Computed values

amorphous AlOF, ligand transfer F* + AlCl2(CH3) → Cl* + AlFCl(CH3), which hands Cl to a top Al atom (originally bonded to 4 F and 2 O), 1.39 nm² cell by transition-state theory on RPBE//r2SCAN+rVV10 (remark: r2SCAN+rVV10 missed its lab check on barriers; a lower path may exist; one site of one small amorphous model; the barrier may be largely the molecule's release from another site; the starting site has a lower form; this method's largest rise lies between other states) → log10 of the rate in s⁻¹ at which a free site reacts over the barrier with the gas at 1 Torr, 250 °C -15.5, log10 of the rate in s⁻¹ at which a free site reacts over the barrier with the gas at 1 Torr, 350 °C -13.2, log10(k/s⁻¹) from the adsorbed state at 150 °C -10.2, log10(k/s⁻¹) from the adsorbed state at 250 °C -6.1, log10(k/s⁻¹) from the adsorbed state at 350 °C -3.3
bare Au(111), reaction WF6 → WF5* + F* (dissociative adsorption), 1.16 nm² cell by transition-state theory on r2SCAN+rVV10 (remark: this method missed its lab check on barriers) → decadic logarithm of the rate per available site in 1/s, from the gas phase over the barrier, at 1 Torr and 100 °C -20.3, decadic logarithm of the rate per available site in 1/s, from the gas phase over the barrier, at 1 Torr and 200 °C -15.6, decadic logarithm of the rate per available site in 1/s, from the gas phase over the barrier, at 1 Torr and 300 °C -12.5, decadic logarithm of the rate per available site in 1/s, from the gas phase over the barrier, at 1 Torr and 400 °C -10.3, log10(k/s⁻¹) from the adsorbed state at 100 °C -14.5, log10(k/s⁻¹) from the adsorbed state at 200 °C -8.8
bare GaAs(001)-c(4×4) (β structure), reaction GeH4(g) → GeH3* + H* (dissociative adsorption) at the two atoms of one dimer (bare As and bare As), the dimer is the middle one of its block, 1.28 nm² cell by transition-state theory on r2SCAN+rVV10 (remark: this method missed its lab check on barriers) → decadic logarithm of the rate per available site in 1/s, from the gas phase over the barrier, at 1 Torr and 400 °C -7.5, decadic logarithm of the rate per available site in 1/s, from the gas phase over the barrier, at 1 Torr and 550 °C -5.5, decadic logarithm of the rate per available site in 1/s, from the gas phase over the barrier, at 1 Torr and 700 °C -4.1, log10(k/s⁻¹) from the adsorbed state at 400 °C 0.0, log10(k/s⁻¹) from the adsorbed state at 550 °C 2.2
(0001) surface of β-Si₃N₄ covered by 6.0 NH₂ and 6.0 NH per nm², reaction N-H* + SiCl4 → N-SiCl3* + HCl (first ligand exchange), 1.50 nm² cell by transition-state theory on r2SCAN+rVV10 (remark: this method missed its lab check on barriers; a lower path may exist) → decadic logarithm of the rate per available site in 1/s, from the gas phase over the barrier, at 1 Torr and 100 °C 1.7, decadic logarithm of the rate per available site in 1/s, from the gas phase over the barrier, at 1 Torr and 200 °C 1.6, decadic logarithm of the rate per available site in 1/s, from the gas phase over the barrier, at 1 Torr and 300 °C 1.5, decadic logarithm of the rate per available site in 1/s, from the gas phase over the barrier, at 1 Torr and 400 °C 1.4
H-passivated Ge(001)-(2×1), reaction Si2H6(g) + H* → Si2H5* + H2(g) (exchange with a surface group; the molecule's Si atom gives one of its own H atoms to the leaving group, and takes the surface's) at a surface Sn atom next to Ge, 2.56 nm² cell by transition-state theory on ωB97M-V//r2SCAN+rVV10 with a CCSD(T) cluster correction (remark: not checked against measurements) → decadic logarithm of the rate per available site in 1/s, from the gas phase over the barrier, at 1 Torr and 300 °C -13.5, decadic logarithm of the rate per available site in 1/s, from the gas phase over the barrier, at 1 Torr and 400 °C -10.9, decadic logarithm of the rate per available site in 1/s, from the gas phase over the barrier, at 1 Torr and 500 °C -9.0, log10(k/s⁻¹) from the adsorbed state at 300 °C -6.4, log10(k/s⁻¹) from the adsorbed state at 400 °C -3.4, log10(k/s⁻¹) from the adsorbed state at 500 °C -1.1
α-cristobalite SiO2(101) with 4.9 single silanols per nm², reaction O-SiH2I* + N2O → O-SiHI(OH)* + N2 (oxidant's insertion; following O-H* + SiH2I2 → O-SiH2I* + HI; the grafted Si is bonded to one O of the surface), 1.63 nm² cell by transition-state theory on rev-vdW-DF2//r2SCAN+rVV10 (remark: not checked against measurements) → decadic logarithm of the rate of passage over the barrier (s⁻¹ per empty site) starting from gas at 1 Torr and 100 °C -16.1, decadic logarithm of the rate of passage over the barrier (s⁻¹ per empty site) starting from gas at 1 Torr and 200 °C -12.0, decadic logarithm of the rate of passage over the barrier (s⁻¹ per empty site) starting from gas at 1 Torr and 300 °C -9.3, decadic logarithm of the rate of passage over the barrier (s⁻¹ per empty site) starting from gas at 1 Torr and 400 °C -7.3, log10(k/s⁻¹) from the adsorbed state at 100 °C -9.9, log10(k/s⁻¹) from the adsorbed state at 200 °C -5.2
otherwise H-capped (112̄0) surface of the 4H polytype of SiC, reaction GeH4(g) → GeH3* + H* (dissociative adsorption; GeH3 goes to the C atom and H to the Si atom) at two bonded surface atoms (bare Si and bare C), 1.07 nm² cell by transition-state theory on rev-vdW-DF2//r2SCAN+rVV10 (remark: r2SCAN+rVV10 missed its lab check on barriers) → decadic logarithm of the rate of passage over the barrier (s⁻¹ per empty site) starting from gas at 1 Torr and 1100 °C 2.8, decadic logarithm of the rate of passage over the barrier (s⁻¹ per empty site) starting from gas at 1 Torr and 1350 °C 2.9, decadic logarithm of the rate of passage over the barrier (s⁻¹ per empty site) starting from gas at 1 Torr and 1600 °C 3.0
Si(100)-(2×1):H (one H per dimer atom), reaction Si-H* + BCl3 → Si-Cl* + BHCl2 (ligand's swap with surface hydrogen), 1.18 nm² cell by transition-state theory on rev-vdW-DF2//r2SCAN+rVV10 (remark: not checked against measurements) → decadic logarithm of the rate of passage over the barrier (s⁻¹ per empty site) starting from gas at 1 Torr and 100 °C -3.1, decadic logarithm of the rate of passage over the barrier (s⁻¹ per empty site) starting from gas at 1 Torr and 200 °C -2.2, decadic logarithm of the rate of passage over the barrier (s⁻¹ per empty site) starting from gas at 1 Torr and 300 °C -1.6, decadic logarithm of the rate of passage over the barrier (s⁻¹ per empty site) starting from gas at 1 Torr and 400 °C -1.1, log10(k/s⁻¹) from the adsorbed state at 100 °C 4.2, log10(k/s⁻¹) from the adsorbed state at 200 °C 5.7
a-Si₂N₂O with coverages of 1.7 nm⁻² for NH₂, 3.4 nm⁻² for OH and 3.4 nm⁻² for NH, etch step (*O)SiF3 + HCl(g) → *OH + SiClF3(g) (HCl breaking the last Si-O back bond; once the site has reacted with 2 HF; the site also has a dative bond to *NH2), at the Si that starts bonded to F at 1.64, F at 1.64, F at 1.67, N at 1.75 and O at 1.77 Å, whose 1.77 Å bond breaks, 1.18 nm² cell by transition-state theory on rev-vdW-DF2//r2SCAN+rVV10 (remark: r2SCAN+rVV10 missed its lab check on barriers; a higher saddle may lie on the way; its edge-sharing tetrahedra may be unusually reactive; one patch of a glass that a learned potential made; one site of one small amorphous model; the reference surface relaxed to a lower form; the surface is metastable, as it has a lower form) → log base 10 of the number of barrier crossings per second per open site from the gas at 25 °C and 1 Torr -33.5, log base 10 of the number of barrier crossings per second per open site from the gas at 250 °C and 1 Torr -18.2, log base 10 of the number of barrier crossings per second per open site from the gas at 600 °C and 1 Torr -9.9
H-covered Ge(111), reaction GaCH3(g) + H* → GaH(CH3)* (insertion in a surface bond) at a surface Ge atom, 1.25 nm² cell by transition-state theory on HSE06-D3(BJ)//r2SCAN+rVV10 with a ωB97M-V cluster correction (remark: not checked against measurements) → decadic logarithm of the rate per available site in 1/s, from the gas phase over the barrier, at 1 Torr and 300 °C -4.9, decadic logarithm of the rate per available site in 1/s, from the gas phase over the barrier, at 1 Torr and 400 °C -3.8, decadic logarithm of the rate per available site in 1/s, from the gas phase over the barrier, at 1 Torr and 500 °C -3.0, log10(k/s⁻¹) from the adsorbed state at 300 °C 2.4, log10(k/s⁻¹) from the adsorbed state at 400 °C 3.8, log10(k/s⁻¹) from the adsorbed state at 500 °C 4.9
clean (001)-oriented slab of monoclinic WO₃, etch step CF4(g) → CF3 (on 1 O) + F (on 1 W) (CF4 breaking its C-F bond), 1.08 nm² cell by transition-state theory on rev-vdW-DF2//r2SCAN+rVV10 (remark: not checked against measurements; a lower path may exist) → log10 of the rate in s⁻¹ at which a free site reacts over the barrier with the gas at 1 Torr, 25 °C -37.1, log10 of the rate in s⁻¹ at which a free site reacts over the barrier with the gas at 1 Torr, 250 °C -20.4, log10 of the rate in s⁻¹ at which a free site reacts over the barrier with the gas at 1 Torr, 600 °C -11.3, log10(k/s⁻¹) from the adsorbed state at 25 °C -30.1, log10(k/s⁻¹) from the adsorbed state at 250 °C -12.1
hydroxylated m-ZrO₂(001) (7.5 bridging OH nm⁻²), reaction O-H* + WF6 → O-WF5* + HF (first ligand exchange), 1.07 nm² cell by transition-state theory on HSE06-D3(BJ)//r2SCAN+rVV10 (remark: r2SCAN+rVV10 missed its lab check on barriers) → decadic logarithm of the rate of passage over the barrier (s⁻¹ per empty site) starting from gas at 1 Torr and 400 °C 3.9, log10(k/s⁻¹) from the adsorbed state at 100 °C 0.2, log10(k/s⁻¹) from the adsorbed state at 200 °C 2.8, log10(k/s⁻¹) from the adsorbed state at 300 °C 4.5, log10(k/s⁻¹) from the adsorbed state at 400 °C 5.6